Zr6C2N (P-31m) | r²SCAN (remark: doubtful: the cell's symmetry or starting geometry may have kept it from a lower structure) | lattice constant a 5.736 Å
Mo2Si3C5 (Imm2) | HSE12s | density of states within about 0.2 eV of the Fermi level 0.178 states/eV per atom
NbW2MoS8 (P1), Bi substituting for W (site 1 of 2), 1 in 6 | r²SCAN+D3(BJ) | substitution energy 4.90 eV
InN3Sc2(010) surface (Pmmn, #59), film thickness 9.1 Å | r²SCAN+SOC (remark: doubtful: it includes the strain energy of another functional's geometry) | surface energy 1.17 J/m²
TaNbMoP3 (Cm), (010) surface, 9.8 Å film | AM05 (remark: doubtful: it includes the strain energy of another functional's geometry) | surface energy 2.72 J/m²
BiC2Y4Zn (P-6m2, #187) | GGA-PBEsol | bulk modulus 76 GPa
Sc2Y3 (C2/c, #15) | GGA-PBEsol | volume 28.1 Å³ per atom
BaScAuS3 (P21/m) | MACE-MPA-0 (machine-learned potential) | shear modulus (Hill average) 27.58 GPa | Young's modulus (Hill average) 71.20 GPa | Poisson's ratio (Hill average) 0.291 | longitudinal speed of sound in a polycrystal 4.110 km/s | transverse speed of sound in a polycrystal 2.233 km/s | elastic Debye temperature 257.9 K